{"compound": "amorphous SiO₂ with 4.1 OH/nm²", "system": "band of the bend of OH bonded to Si (mixed with the antisymmetric Si-O stretch of OH bonded to Si; the 3rd highest in wavenumber of 3 such; one mode per cell) at the reacting site before the step O-H* + (O)2Hf(C5H5)(NMe2)* → (O)3Hf(C5H5)* + HNMe2 (earlier: HfCp(NMe2)3 binds at O-H and loses NMe2 as HNMe2, then the grafted group loses NMe2 as HNMe2 to another O-H), in-plane cell area of 1.5 nm²", "method": "r²SCAN+rVV10", "remark": "not checked against measurements; one small patch, and a learned potential made the glass", "surface-normal component of the infrared intensity per cell [km/mol]": 5.0}